Calculated properties

Au3ZnSn3 [R-3], (11-20) surface, 7.9 Å film by sX-LDA => theoretical band gap 0.00 eV
Sc$_{6}$In$_{2}$N (scandium indium nitride) [Fm-3m, no. 225], (111) face, d$_{slab}$ = 20.6 Å by GGA-PBEsol => density of states N(E) averaged over approximately E$_{F}$ ± 0.2 eV 1.007 states/eV per atom
Ca-Zn-Ga compound CaZn$_{3}$Ga [I4mm, no. 107], (100) face, d$_{slab}$ = 4.2 Å by HISS (remark: doubtful: it includes the strain energy of another functional's geometry) => E$_{surf}$ 0.96 J m-2
(11-20) ScHf$_{3}$C$_{2}$S$_{2}$ surface [P3m1, no. 156], d$_{slab}$ = 6.7 Å by r²SCAN => density of states N(E) averaged over approximately E$_{F}$ ± 0.2 eV 0.471 states/eV per atom
LiSeAsS [Cm, no. 8] by HSE06 => theoretical largest spacing between adjacent energy levels near the Fermi level 0.655 eV, theoretical occupied-unoccupied gap 0.655 eV
TaMo5 [P-3m1], (11-20) surface, 8.9 Å film by EAM (force field) => E$_{surf}$ 2.19 J m-2
TaNiB (tantalum nickel boride) [Cmcm, no. 63], (001) face, d$_{slab}$ = 9.1 Å by SG4 => E$_{surf}$ 3.56 J m-2
Ca-Mg-Al compound CaMgAl$_{4}$ [F-43m, no. 216], neutral aluminum vacancy (V$_{Al}$), 48-atom host supercell, chemical potentials taken from the elemental phases by optB88-vdW (remark: doubtful: it includes the strain energy of another functional's geometry) => E$_{form}$ 0.69 eV
Ru5Pt [P-62m], Au substituting for Ru (next to 3 Pt and 9 Ru), 1 in 30 by r²SCAN => energy of substitution 1.59 eV
SnGe$_{2}$SSe$_{2}$ [P1, no. 1], neutral sulfur antisite on the selenium site (S$_{Se}$) (site 3 of 4), periodic cell with 36 atoms by LDA (remark: doubtful: the k-points may have missed a band edge, or a crossing of bands) => theoretical occupied-unoccupied gap 0.144 eV
MgZr$_{3}$N (magnesium zirconium nitride) [Cmcm, no. 63], neutral nitrogen self-interstitial (N$_{i}$), 30-atom host supercell, chemical potentials taken from the elemental phases by OFR2 (remark: doubtful: it includes the strain energy of another functional's geometry) => E$_{form}$ -3.09 eV
Cd$_{5}$ZnSe$_{5}$Te [P1, no. 1], chlorine on the selenium site (Cl$_{Se}$) (site 2 of 5), sublattice concentration 1/10 by HSE06 (remark: doubtful: it includes the strain energy of another functional's geometry) => energy of substitution 1.03 eV